{"compound": "fluorinated (001)-oriented m-HfO2 slab with 7.6 bridge-bonded F atoms per nm²", "system": "F atom (bonded to 3 Hf of the surface) of reacted F2 (split into 2 × F (on Hf)), at a coverage of 0.95/nm²", "method": "HSE06 ΔSCF on r2SCAN+rVV10 geometries", "remark": "not checked against measurements; one of several forms of this termination; the surface is metastable, as it has a lower form; other products may be lower", "chemical shift ΔEb of the fluorine 1s binding energy relative to fluorine bonded to fluorine in F2 vapour [eV]": -5.25}
{"compound": "(0001)-oriented β-Si3N4 with 6.0 F per nm² and 6.0 NH per nm²", "system": "F atom (bonded to Hf; one of 4 alike) of intact adsorbed HfF4, at a coverage of 0.67/nm²", "method": "HSE06 ΔSCF on r2SCAN+rVV10 geometries", "remark": "not checked against measurements", "F 1s XPS chemical shift referenced to the F atom bonded to Hf in the free HfF4 molecule [eV]": -1.61}
{"compound": "low-cristobalite SiO2 (101) facet carrying trimethylsilyloxy groups at 2.4/nm² and OH at 2.4/nm²", "system": "F atom (in a molecule with no bond to the surface; bonded to C; one of 3 alike) of intact adsorbed CF3COOH, at a coverage of 0.61/nm²", "method": "HSE06 ΔSCF on r2SCAN+rVV10 geometries", "remark": "not checked against measurements; one of several forms of this termination; at best metastable, as a reacted form is lower", "F 1s XPS chemical shift referenced to the F atom bonded to C in the free CF3COOH molecule [eV]": -1.12}
{"compound": "bare MgO(100) surface", "system": "F atom (in C4F5; bonded to C; F-C 1.37 Å) of reacted hexafluorobutadiene (split into C4F5 (on Mg and O) and F (on Mg)), at a coverage of 0.71/nm²", "method": "HSE06 ΔSCF on r2SCAN+rVV10 geometries", "remark": "not checked against measurements; other products may be lower", "F 1s CLS relative to the F atom bonded to C in gas-phase C4F6, d(F–C) 1.31 Å [eV]": -3.59}
{"compound": "F-terminated Si(100)-(2×1) (one F per dimer atom)", "system": "F atom (in CF2; bonded to C; one of 2 alike) of reacted CF2 (inserted into a surface Si-Si bond), at a coverage of 0.85/nm²", "method": "HSE06 ΔSCF on r2SCAN+rVV10 geometries", "remark": "not checked against measurements; other products may be lower", "F 1s XPS chemical shift referenced to the F atom bonded to C in the free CF2 molecule [eV]": -3.32}
{"compound": "bare (0001) surface of α-Al2O3", "system": "F atom (bonded to S, and to Al of the surface) of intact adsorbed SF4, at a coverage of 0.73/nm²", "method": "r2SCAN ΔSCF on r2SCAN+rVV10 geometries", "remark": "not checked against measurements; partly dissociated, with a bond stretched by over 18%; at best metastable, as a reacted form is lower; less sure, as electrons probably drifted into a level that the hole pulls down", "F 1s CLS (ref. F bonded to S in SF4 gas, heavy-neighbour distance 1.66 Å) [eV]": -0.07, "final-state (screening) part of the F 1s shift (relative to F bonded to S in gaseous SF4, 1.66 Å from its heavy neighbour) [eV]": -1.82}
{"compound": "bare bixbyite In2O3(111)", "system": "F atom (bonded to 2 In of the surface) of reacted SiF4 (split into F3Si (on O) and F (on In)), coverage 0.56 per nm²", "method": "PBEsol ΔSCF on r2SCAN+rVV10 geometries", "remark": "not checked against measurements; other products may be lower", "F 1s XPS chemical shift referenced to the F atom bonded to Si in the free SiF4 molecule [eV]": -5.88}
{"compound": "hydroxylated hexagonal La2O3(0001) (10.0 OH/nm²)", "system": "F atom (bonded to 3 La of the surface) of reacted F2 (split into 2 × F (on La)), at a coverage of 0.83/nm²", "method": "PBEsol ΔSCF on r2SCAN+rVV10 geometries", "remark": "not checked against measurements; one of several forms of this termination; the surface is metastable, as it has a lower form; other products may be lower; a little less sure, as it converged slowly", "chemical shift ΔEb of the fluorine 1s binding energy relative to fluorine bonded to fluorine in F2 vapour [eV]": -9.35}
{"compound": "bare (110)-oriented tungsten surface", "system": "F atom (bonded to W of the surface) of reacted hexafluorobutadiene (split into 3 × F (on W) and C4F3 (on W)), at a coverage of 0.88/nm²", "method": "r2SCAN ΔSCF on r2SCAN+rVV10 geometries", "remark": "not checked against measurements; other products may be lower", "ΔEB(F 1s) + Φ(adsorbate-free surface), relative to gaseous C4F6 F bonded to C at 1.31 Å [eV]": -6.14, "initial-state part of the F 1s shift (relative to F bonded to C in gaseous C4F6, F-C 1.31 Å, after adding the adsorbate-free surface's work function) [eV]": -2.21, "final-state (screening) part of the F 1s shift (relative to F bonded to C in gaseous C4F6, F-C 1.31 Å, after adding the adsorbate-free surface's work function) [eV]": -3.93}